Computed values

Task: estimate the ωB97M-V/C-PCM//B3LYP-D4 result for the aqueous cleavage of the Ge-H bond of GeH2(SiH3)-H (a cluster model of SiGe) by HF with H3O⁺ (3 further explicit waters, etchant at 1 mol/L, its parts already together, direct path with no adduct) (remark: this method missed its lab check; ωB97M-V's barriers for Ge and SiGe are far above those from measured etch rates).
Answer: Gibbs free energy of activation ΔG‡ at 25 °C for the greatest climb from the reactants or any previously reached minimum 142.9 kJ/mol and log10 of the pseudo-first-order Eyring rate constant per bond in s⁻¹ at 25 °C and 1 mol/L preassociated etchant -12.2